First-principles data

Q: What does rev-vdW-DF2 give for Mo(CH3NCH2)(N(CH3)2)3 adsorbed on Mo(110) precovered with 14.3 Si per nm² (1.75 nm² cell) (remark: this method missed its lab check on clean surfaces; an adsorbed state may be short-lived)?
A: The formation energy referenced to solid Mo and gas-phase CH4, NH3 and H2 is 6.64 eV and the coverage-induced change in adsorption energy from the clean surface (positive if weaker) is 1.95 eV.

Q: What does DD-PBE0 on HSE06 geometries give for a Cu interstitial in alpha-Al2O3 (charge 0, spin 1/2, about C1 symmetry, nucleus: O with 3 Al at 1.80 to 1.89 Å and 1 Cu at 2.03 Å, 2.45 Å from the atom with the most spin) (remark: this charge is never the stable one; the sign means little, as η is near 1)?
A: The electric quadrupole interaction constant eQV_zz/h of O-17 is -2.36 MHz.